We ran PBEsol on CoBC (P-6m2) and found that its mean atomic volume is 7.5 Å3/atom.
Measurements on Si (Ia-3) find a bulk modulus of 117 GPa (Si-III (bc8), pressure derivative fixed at 5, compression). We ran vdW-DF2 on Si (Ia-3) and found that its K0 is 67 GPa.
We ran HSE06@PBE on trigonal Mg2ZnO3 (No. 164) ((0001)-plane biaxial strain: +1.2%) and found that its computed E_gap is 5.16 eV.
We ran rev-vdW-DF2 on monoclinic Sn4SSe2Te (No. 6) and found that its computed smallest valence-to-conduction band gap at the same k-point is 0.734 eV.
When ScGaAl2N4 (P-42m) (+1.6% biaxial strain in the (001) plane) is calculated with GW (G0W0 from PBE), the computed E_gap is 4.13 eV.
We ran PBE on NiPb3P4 (I-42m) (at 4 GPa) and found that its density of states N(E) averaged over approximately EF ± 0.2 eV is 0.234 states/eV per atom.
When orthorhombic PtCoNi2B2 (No. 42) is calculated with PET-OMat-S (machine-learned potential), the Hill-averaged shear modulus GH is 59.07 GPa and the Hill-averaged Young's modulus is 164.5 GPa.
When unstrained ZnSiO3 (ilmenite, R-3) is measured, the density is 5.253 g/cm³ (X-ray density, powder X-ray diffraction). When monoclinic ZnSiO3 (No. 12) ((010)-plane biaxial strain: -0.8%) is calculated with PBE, the lattice constant a is 12.21 Å, the b is 2.872 Å, the c is 5.774 Å, the calculated density is 4.817 g/cm³, the average distance from each atom to its closest neighbor is 1.776 Å and the shortest Zn–neighbor distance in the first coordination shell is 1.913 Å.